First-principles data

A Ga-for-Si substitution in hexagonal Ti3C2Si in P63/mmc (1 in every 8 substituted) was studied in PBEsol, where its average DOS within approximately ±0.4 eV of the Fermi level equals 0.293 states/eV per atom.
tetragonal Ni5Pt3Si4 in I-42m was studied in HSE06, where its calculated energy band gap equals 0.00 eV.
Within r2SCAN, trigonal Cs3F2Cl in P-3m1 is found to have an electron effective mass of 0.43 m_0.
Within PBEsol, a Pt-for-Pd substitution in tetragonal PdNi4AlP in P4/mmm (1 in every 4 substituted) is found to have an average DOS within approximately ±0.4 eV of the Fermi level of 0.304 states/eV per atom.
The (11-20) surface of MnPdS2 in R-3m (9.3 Å film) was studied in N12, where its total magnetic moment per atom equals 0.69 μ_B/atom.
Within r2SCAN, a neutral Te-on-Se antisite (site 1 of 2) in Zn3Se2Te in P3m1 (24-atom cell, from the pure elements) is found to have a defect formation enthalpy ΔHf of 0.60 eV.
Within HSE06, an Au-for-Pd substitution in rhombohedral Sc4PdNi3 in R-3m (1 in every 4 substituted) is found to have a substitution energy of 0.51 eV.
Within HSE12, a cubic Hf2Rh6C(1 1 1) slab in Fm-3m (4.6 Å slab) is found to have a calculated energy band gap of 0.00 eV.
A neutral Ni vacancy in trigonal Ti2CoNi2Si4 in P-3m1 (36-atom supercell, elemental reference states) was studied in PBEsol, where its defect formation enthalpy ΔHf equals 2.23 eV.
Within HSE06, a Mn-for-Al substitution (site 1 of 2) in D022 titanium trialuminide in I4/mmm (1 in every 27 substituted) is found to have an average DOS within approximately ±0.4 eV of the Fermi level of 0.368 states/eV per atom, a spin polarisation near the Fermi level of 7.28 %, a total spin moment ms of the cell of 2.549 μ_B and a highest spin magnetic moment among all atomic sites of 4.182 μ_B.
Within AM05+U+SOC, a Ni-for-Cu substitution in tetragonal CuBS2 in I-42d (1 in every 8 substituted) is found to have a total spin moment ms of the cell of 0.997 μ_B, a highest spin magnetic moment among all atomic sites of 0.902 μ_B and a largest orbital moment magnitude on any atom of 0.238 μ_B.
A Si-for-Se substitution (6-fold site) in rhombohedral Sb2Se2Te in R3m (1 in every 14 substituted) was studied in LDA (remark: doubtful: it includes the strain energy of another functional's geometry), where its substitution energy equals 2.02 eV.
a tetragonal Ni8Sb(0 0 1) slab in I4/mmm (5.4 Å slab) was studied in MVS, where its highest spin magnetic moment among all atomic sites equals 0.669 μ_B.
Within r2SCAN, a neutral Mn vacancy (next to 10 Mn and 2 Si) in Mn8Si in I4/mmm (27-atom cell) (remark: doubtful) is found to have a spin polarisation near the Fermi level of 2.29 %.
A neutral O interstitial in AgBiW2O8 in C2/m (24-atom cell) was studied in r2SCAN, where its maximum host-atom displacement equals 0.481 Å.
Within r2SCAN, a Sb-for-S substitution (next to 1 Bi and 2 In) in monoclinic Bi2InS4I in C2/m (1 in every 24 substituted) is found to have a unit-cell parameter a of 12.93 Å, a lattice constant b of 3.979 Å, a c-axis lattice parameter of 9.713 Å, a ⟨d⟩ from the doped site to its 3 NNs of 2.970 Å and a volumetric strain based on volume per atom of 0.679 %.
Within HSE06, the (101) surface of Sc2HfIn3 in P4/mmm (12.2 Å film) is found to have a calculated energy band gap of 0.00 eV.
Within HSE06, a cubic FrK2As(1 1 0) slab in Fm-3m (11.7 Å slab) is found to have a calculated smallest direct gap of 0.425 eV.
tetragonal ScZr2Al in P4/mmm was studied in HSE12, where its average DOS within approximately ±0.4 eV of the Fermi level equals 0.804 states/eV per atom, its VRH shear modulus G equals 46.88 GPa, its polycrystalline Young's modulus (Hill) equals 119.7 GPa, its c11 equals 140.5 GPa, its c12 equals 71.27 GPa and its c13 equals 62.53 GPa.
Within HSE06, a thin film exposing the (110) face of SnAu (roughly 15 angstroms thick) is found to have a calculated energy band gap of 0.00 eV.
A neutral Mg vacancy (4-fold site) in orthorhombic Mg2PdO4 in Imma (56 atoms per supercell) was studied in PBEsol (remark: doubtful: the moment doesn't fit the electron count, so bands are partly filled on this k-mesh), where its total spin moment ms of the cell equals 1.629 μ_B and its highest spin magnetic moment among all atomic sites equals 0.335 μ_B.
Within SCAN+rVV10, a Re-for-Si substitution (site 1 of 5) in trigonal carborundum in P3m1 (1 in every 20 substituted) (remark: doubtful: it includes the strain energy of another functional's geometry) is found to have a substitution energy of 5.26 eV.
monoclinic ordered SnS0.2Se0.8 in C2/m was studied in PBEsol, where its formation energy equals -0.45 eV per atom.
tetragonal FeNiZn2 in P4mm was studied in r2SCAN, where its average DOS within approximately ±0.4 eV of the Fermi level equals 0.450 states/eV per atom, its spin polarisation near the Fermi level equals -36.78 % and its highest spin magnetic moment among all atomic sites equals 2.938 μ_B.